## monoclinic MnO4Ru (space group P2_1/c, No. 14)
r²SCAN+U results
maximum altermagnetic spin splitting: 0.46 eV
average altermagnetic (AM) splitting of opposite-spin bands: 0.087 eV
stabilization energy of the best altermagnetic state over the best non-altermagnetic state: 7.6 meV per magnetic atom

## orthorhombic B2HfRu2Ta2 (space group Cmmm, No. 65)
r²SCAN results
maximum local magnetic moment: 0.14 Bohr magnetons
μ0M: 0.04 T
Fermi-level spin polarization magnitude: 25 %
magnetic energy difference ΔE = E_other − EFM (lowest-energy other order): 1.5 meV per magnetic atom

## cubic AlMgPt2 (space group Fm-3m, No. 225)
r²SCAN results
theoretical band gap: 0.0 eV

## triclinic Li3MgO5Ta (space group P-1, No. 2)
r²SCAN results
total magnetic moment per atom: 0.0 μB per atom

## orthorhombic Cu2HfSe4Zr (space group Fmm2, No. 42)
r²SCAN results
total magnetic moment per atom: 0.2 μB per atom

## orthorhombic HgLi2O2 (space group Amm2, No. 38)
r²SCAN results
volume per atom: 13 Å³ per atom

## Sc3TaC4 (space group Pm-3m)
r²SCAN results
formation enthalpy: -0.5 eV/atom

## infinite-layer CaFeO2 (space group P4/mmm, No. 123)
r²SCAN results
theoretical band gap: 0.6 eV

## rhombohedral SbSe2Tl (space group R-3m, No. 166)
r²SCAN results
total magnetic moment per atom: 0.0 μB per atom

## BaCu4S3 (space group Cmcm)
r²SCAN+rVV10 results
total magnetic moment per atom: 0.0 μB per atom

## tetragonal ClO3ScSr2 (space group P4/nmm, No. 129)
HSE06 results
theoretical band gap: 5.5 eV

## hexagonal Bi6Mn6Pd (space group P-62m, No. 189)
r²SCAN results
volume per atom: 23 Å³ per atom

## tetragonal BiCaCs (space group P4/nmm, No. 129), start: HSE06
GW (G0W0 from HSE06) results
theoretical band gap: 2.2 eV

## triclinic Co6Li13O20Ru (space group P1, No. 1)
r²SCAN+U results
theoretical Eg (direct): 1.17 eV

## LiAgF4 (space group C2/m)
r²SCAN results
total magnetic moment per atom: 0.0 μB per atom

## hexagonal Ca2IN (space group P6_3/mmc, No. 194)
r²SCAN+rVV10 results
calculated density: 4.09 g/cc
cohesive energy (E_coh): 4.10 eV/atom

## trigonal GaGe2Li4Ni2 (space group P3m1, No. 156)
r²SCAN results
volume per atom: 13 Å³ per atom

## triclinic Au3BiBr2I4 (space group P-1, No. 2)
HSE06 results
theoretical band gap: 1.5 eV

## cubic Al12Li7 (space group F-43m, No. 216)
r²SCAN results
volume per atom: 19 Å³ per atom

## triclinic MoNiO3 (space group P-1, No. 2)
r²SCAN+U results
formation enthalpy: -1.6 eV/atom

## BaCuP (space group P63/mmc)
r²SCAN+rVV10 results
theoretical band gap: 0.0 eV

## rhombohedral Br3Sn (space group R-3, No. 148)
HSE06 results
theoretical Eg (direct): 2.03 eV

## monoclinic Be4N5Re (space group Cc, No. 9)
r²SCAN results
volume per atom: 9 Å³ per atom

## cubic EuIn (space group Pm-3m, No. 221)
PBE results
total magnetic moment per atom: 0.0 μB per atom

## hexagonal Ca3Sn5 (space group P-62m, No. 189)
r²SCAN results
calculated density: 5.09 g/cc
E_hull (compound itself excluded from the hull): 56 meV atom⁻¹
cohesive energy (E_coh): 3.36 eV/atom
DOS(EF): 0.34 per eV per atom

## omega-B2W
PBE results
formation enthalpy: -0.3 eV/atom

## trigonal C6FRb (space group P3m1, No. 156)
r²SCAN+rVV10 results
theoretical Eg (direct): 0.16 eV

## I-Cu2WS4 (space group I-42m)
r²SCAN results
calculated density: 4.68 g/cc
E_hull (compound itself excluded from the hull): 2 meV atom⁻¹
cohesive energy (E_coh): 4.49 eV/atom

## monoclinic BC3IrN3 (space group C2/m, No. 12), no spin
r²SCAN results
volume per atom: 13 Å³ per atom

## orthorhombic AuInTe2 (space group Ibam, No. 72)
HSE06 results
theoretical Eg (direct): 1.28 eV

## ScNiB2 (space group Pnma)
PBE results
modulus of elasticity in shear: 112 GPa
Young's modulus E: 276 GPa

## monoclinic Mn3NaO6 (space group C2/m, No. 12)
PBE results
calculated density: 3.68 g/cc
cohesive energy (E_coh): 4.88 eV/atom